Q: What does harmonic transition-state theory on rev-vdW-DF2 give for the reaction Co(tmeda)Cl2* → Co(tmeda)Cl* + Cl* on Si-terminated CoSi2(111) (tmeda: tetramethylethylenediamine) (remark: this method missed its lab check on barriers)?
A: The log10 of the rate constant of the forward reaction in s⁻¹ at 200 °C is 11.7, the log10 of the rate constant of the forward reaction in s⁻¹ at 300 °C is 11.8, the log10 of the rate constant of the forward reaction in s⁻¹ at 400 °C is 12.0, the log10 of the backward rate constant in site⁻¹ s⁻¹ at 300 °C and unit coverages is 7.5 and the log10 of the reactive sticking coefficient at 300 °C is 0.0.

Task: estimate the r2SCAN on HSE06 geometries result for a substitutional Te dopant adjacent to a substitutional Ga dopant in Si (charge 0, spin 1/2, about C3v symmetry, nucleus: Si with 4 Si at 2.36 Å, 4.48 Å from the atom with the most spin, mean of 3 alike, the higher in isotropic coupling's size of 2 such) (remark: the cell is far too small for this state; sensitive to the k-mesh).
Answer: spin-up minus spin-down electron count in the atom's Voronoi cell 0.003 electrons

Q: What does HSE06 on r2SCAN geometries give for an In atom (bonded to 6 O at 2.12 to 2.38 Å) in amorphous In-Ga-Zn oxide (In:Ga:Zn = 2:1:3) (defect-free, quenched sample 6) (remark: such values missed their lab check, which had only other elements; a learned potential made the glass)?
A: The indium-115 quadrupolar coupling C_Q is 183 MHz.

Task: estimate the PBEsol ΔSCF on r2SCAN+rVV10 geometries result for an O atom (in C3H7O; bonded to C, and to Ti of the surface) of the adsorbed product of the step Ti(OiPr)4 → Ti(OiPr)3* + OiPr* on bare (101) surface of anatase TiO2 (adsorbed at a surface density of 0.86 × 10¹⁴ per cm²) (remark: not checked against measurements; the product may have lower forms).
Answer: O 1s XPS binding-energy shift w.r.t. O bonded to C and Ti in gas-phase Ti[OCH(CH3)2]4 0.03 eV

Q: What does r2SCAN ΔSCF on r2SCAN+rVV10 geometries give for a Cl atom (in Cl3H5HfN3Ti; bonded to Ti; one of 2 alike) of the adsorbed product of the step Hf-N-H* + TiCl4 → Hf-N-TiCl3* + HCl (earlier: HfCl4 binds at N-H and loses Cl as HCl, then NH3 replaces the grafted group's Cl with NH2, releasing HCl (three times)) on β-Si3N4(0001) with 6.0 NH2 and 6.0 NH per nm² (coverage 0.67 per nm²) (remark: not checked against measurements; the product may have lower forms)?
A: The Cl 2p3/2 binding energy shift relative to Cl bonded to Ti in gas-phase TiCl4 is -4.29 eV, the initial-state term of ΔEB(Cl 2p3/2) relative to Cl attached to Ti in TiCl4 gas is -3.32 eV and the electronic relaxation part of the chlorine 2p3/2 XPS shift, referenced to Cl attached to Ti in TiCl4 vapour is -0.97 eV.

Task: estimate the DFT-PBEsol result for zb-AlN:In,Y with In on 4.17% and Y on 4.17% of cation sites (0 GPa, Al44In2Y2N48 quasirandom supercell, single configuration) (remark: not checked against measurements).
Answer: unit-cell dimension a 4.436 angstrom

Task: estimate the PBEsol on HSE06 geometries result for Si-site Mn in zinc-blende SiC (3C polytype, charge 0, spin 3/2, about Cs symmetry, nucleus: Si with 4 C at 1.87 to 1.89 Å, 3.12 Å from the atom with the most spin, mean of 2 alike) (remark: the isotropic part lacks core polarization).
Answer: isotropic hyperfine interaction with the ²⁹Si nucleus -11.8 MHz and axial component b of the ²⁹Si hyperfine tensor (A∥ = a + 2b) -0.88 MHz

Task: estimate the DFT-r2SCAN result for the O self-interstitial adjacent to La-site Y in hexagonal La2O3 (P-3m1) (net charge +2, at the O lattice position having 4 La atoms 2.37 to 2.45 Å away).
Answer: average net Bader charge of 2 oxygen atoms at a distance of 3.5 Å from the defect centre -1.44 e, QTAIM charge of a single La atom 3.7 Å away from the defect centre 2.08 e, average net Bader charge of 2 oxygen atoms at a distance of 3.8 Å from the defect centre -1.38 e and average net Bader charge of 2 oxygen atoms at a distance of 5.3 Å from the defect centre -1.42 e

Q: What does r2SCAN+rVV10 give for (Sr, Ti) co-doped layered hexagonal AlN with 8.33% Sr and 8.33% Ti on the cation sites, layers held flat (0 GPa, Al40Sr4Ti4N48 quasirandom supercell, single configuration) (remark: not checked against measurements)?
A: The total energy relative to the wurtzite structure is 263.2 meV per formula unit.

Task: estimate the DFT-HSE06 result for N on C's site next to Si on C's site in C (Fd-3m) (charge 0, spin 1/2, about Cs symmetry, nucleus: C with 3 C at 1.48 to 1.49 Å, with the most spin).
Answer: ¹³C Fermi contact term a 184 MHz, axial component b of the carbon-13 hyperfine tensor (A∥ = a + 2b) 69.5 MHz, spin-up minus spin-down electron count in the atom's Voronoi cell 0.584 electrons, Ns↑ − Ns↓ in the atom's PAW sphere 0.037 electrons and l = 1 component of the spin population in the atom's PAW sphere 0.379 electrons

Task: estimate the optB88-vdW//rev-vdW-DF2 result for MoO2I2* → MoO2I* + I* on Mo(321) precovered with 16.2 B/nm² (periodic surface cell of 1.11 square nanometres) (remark: the same calculation in rev-vdW-DF2 missed its lab check on clean surfaces' barriers; it may split as it lands; the search may have missed a lower arrangement of the layer; no saddle was found on the path).
Answer: proposed-path barrier height above the adsorbed initial state 0.04 eV

Q: What does r2SCAN ΔSCF give for an O atom (neighbours Ga at 1.82 Å (which has 4 O), Ga at 1.94 Å (5 O), Ga at 1.98 Å (6 O); 2.28 Å from the defect) at an O vacancy (charge +2; the missing O was bonded to 3 Ga; nearest metals Ga at 2.1 Å, Ga at 2.1 Å, Ga at 2.2 Å, Ga at 3.1 Å and Ga at 3.1 Å) in amorphous Ga2O3 (remark: not checked against measurements; a learned potential made the glass; without the cell's charged background, about 0.2 eV higher per unit of positive charge)?
A: The O 1s core-level binding energy shift relative to the O average in the defect-free film is 0.75 eV.

Q: What does PBEsol on HSE06 geometries give for Hf-site Mg adjacent to O-site C in HfZrO4 (Pc) (polar orthorhombic phase, Hf and Zr in alternate (001) planes, charge -1, spin 1/2, on the O site with 2 Hf and 1 Zr at a mean 2.11 Å, about C1 symmetry, nucleus: O with 2 Zr at 2.10 to 2.21 Å, 1 Mg at 2.17 Å and 1 Hf at 2.18 Å, 2.75 Å from the atom with the most spin)?
A: The Fermi contact hyperfine coupling a_iso of ¹⁷O is -17.5 MHz, the anisotropic ¹⁷O hyperfine coupling constant b (A∥ = a + 2b) is -6.11 MHz, the ¹⁷O quadrupole coupling constant is 1.36 MHz and the spin-up minus spin-down electron count in the atom's Voronoi cell is 0.045 electrons.

Task: estimate the r2SCAN+rVV10 result for the band of the rock of CH3 bonded to C (mixed with the rock of CH3 bonded to N; one mode per cell) at the reacting site after the step (O)2Hf(NEtMe)2* + H2O → (O)2Hf(NEtMe)(OH)* + HNEtMe (earlier: Hf(NEtMe)4 binds at O-H and loses NEtMe as HNEtMe, then the grafted group loses NEtMe as HNEtMe to another O-H) on OH-terminated amorphous SiO2 (4.1 OH nm⁻²) (slab model with a cell area of 1.5 nm²) (remark: such values missed their lab check in r2SCAN+rVV10; one small patch, and a learned potential made the glass; the product may have lower forms).
Answer: ω_harm 1102 cm⁻¹

Q: What does DD-PBE0 on HSE06 geometries give for Hf-site Ti adjacent to Hf-site Ba in m-HfO2 (charge -1, spin 1/2, about C1 symmetry, nucleus: O with 3 Hf at 2.05 to 2.11 Å, 2.59 Å from the atom with the most spin) (remark: this charge is never the stable one)?
A: The Fermi contact hyperfine coupling a_iso of ¹⁷O is -8.34 MHz, the anisotropic ¹⁷O hyperfine coupling constant b (A∥ = a + 2b) is -5.03 MHz, the ¹⁷O quadrupole coupling constant is -0.68 MHz and the spin-up minus spin-down electron count in the atom's Voronoi cell is 0.028 electrons.

Q: What does DFT-r2SCAN give for an In atom (with a share of the trapped electrons; neighbours O at 2.08, 2.26, 2.28, 2.37 and 2.38 Å; nearest metal Ga at 2.72 Å; 1.91 Å from the defect) at an O vacancy (charge 0; the missing O was bonded to 2 In and 2 Ga; nearest metals Ga at 1.8 Å, In at 1.9 Å, Ga at 2.4 Å, In at 2.6 Å and Ga at 3.4 Å) in amorphous InGaZnO4 of low density (5.53 g/cm³) (remark: such values missed their lab check, which had only other elements; a learned potential made the glass; the sign means little, as η is near 1)?
A: The indium-115 quadrupolar coupling C_Q is 182 MHz and the ηQ is 0.82.

Task: estimate the DFT-r2SCAN result for an unsupported (10-10) film with a thickness of 3.03 nm, made of WC (P-6m2) (24 atomic planes, asymmetric terminations, upper face ending in C, 300 K, conduction in the [0001] direction, site-projected within atomic spheres) (remark: magnetic here, unlike the bulk, perhaps spuriously; functionals differ widely on its moments; another spin state competes).
Answer: fraction of the ballistic conductance carried by layer 19 from the top (C) 0.5 %, fraction of the ballistic conductance carried by layer 20 from the top (W) 4.0 %, fraction of the ballistic conductance carried by layer 21 from the top (C) 1.0 %, fraction of the ballistic conductance carried by layer 22 from the top (W) 6.8 %, fraction of the ballistic conductance carried by layer 23 from the top (C) 2.3 % and fraction of the ballistic conductance carried by layer 24 from the top (W) 33.2 %

Task: estimate the DFT-r2SCAN result for a Ga vacancy with added 3 H near the interface of Si3N4 on the polar faces of Al0.25Ga0.75N (in the Al0.25Ga0.75N layer, 3.2 Å from its metal-polar (0001) boundary with Si3N4 (interface 1)) (remark: one site in one model; this method missed its lab check).
Answer: nitrogen-hydrogen bond length, charge state 0 1.027 angstrom, harmonic-approximation N-H stretch wavenumber ν̃ at q = 0 3337 cm⁻¹, anharmonic N–H stretch-mode frequency at charge state 0 3172 cm⁻¹, harmonic N–deuterium stretch wavenumber, q = 0 2438 cm⁻¹ and anharmonic fundamental N–²H stretch wavenumber, charge state 0 2350 cm⁻¹

Q: What does LAK on r2SCAN geometries give for an O atom (bonded to 3 In; to 2 In and 1 Zn without the defect; 3.77 Å from the defect) at an O vacancy (charge +2; the missing O was bonded to 1 Ga and 2 Zn; nearest metals Zn at 2.4 Å, Zn at 2.5 Å, Ga at 3.0 Å, Zn at 3.1 Å and Ga at 3.3 Å) in amorphous phase of In-Ga-Zn-O with 1:1:2 cation stoichiometry (remark: such values missed their lab check; a learned potential made the glass)?
A: The ¹⁷O C_Q is 4.02 MHz.

Task: estimate the r2SCAN+rVV10 result for Se-site Bi in rock-salt PbSe (Fm-3m).
Answer: Bader charge of the Bi atom in charge state -1 -0.68 e

Task: estimate the rev-vdW-DF2 result for the reaction Ir(CH2CHCH2)(CO)3* → Ir(CH2CCH2)(CO)3* + H* on Ir(111) precovered with 3.1 CH2CHCH2 per nm² (1.61 nm² cell) (remark: the barrier may be far too high, as the path may not begin at the reactant's lowest pose).
Answer: C-H separation at the saddle point for the dissociating bond 1.43 angstrom, modulus of the imaginary harmonic frequency of the transition structure on a rigid slab 430 cm⁻¹, net adsorbate charge at the transition state from Bader analysis -0.69 e and zero-point energy correction to the forward activation energy -0.15 eV

Task: estimate the harmonic transition-state theory on r2SCAN+rVV10//rev-vdW-DF2 result for cyclo[CCHCHCHCH] ligand loss from Rh(cyclo[CCHCHCHCH])(C2H4)2* to give Rh(C2H4)2* and cyclo[CCHCHCHCH]* on Al/Rh-terminated RhAl(110) (remark: the same calculation in rev-vdW-DF2 missed its lab check on barriers; an adsorbate's ring lies on the surface, and has nearly left its metal).
Answer: log10 of the rate constant of the forward reaction in s⁻¹ at 200 °C 6.3, log10 of the rate constant of the forward reaction in s⁻¹ at 300 °C 7.5 and log10 of the rate constant of the forward reaction in s⁻¹ at 400 °C 8.4

Q: What does r2SCAN with a full core hole give for an O atom (neighbours Zn at 2.02 Å (which has 4 O), Zn at 2.06 Å (4 O), Zn at 2.07 Å (4 O), Zn at 2.11 Å (4 O), Zn at 2.16 Å (5 O)) in amorphous In-Zn-O with In:Zn = 1:5 (defect-free quenched configuration #5, spectral broadening 1 eV, measured ZnO peak used as the energy calibration standard) (remark: not checked against measurements; a learned potential made the glass)?
A: The O K-edge XAS peak cross-section (1st of 2 peaks) is 1.36 Mb and the absolute height of the 2nd of 2 peaks in the oxygen K-edge absorption spectrum is 0.40 Mb.

Task: estimate the r2SCAN-D4//ωB97X-D3(BJ) result for the gas-phase dissociative electron attachment e⁻ + Zr(SiMe3)(OMe)3 → Zr(OMe)3⁻ + SiMe3 (remark: not checked against measurements).
Answer: thermochemical threshold Eth(0 K) 2.15 eV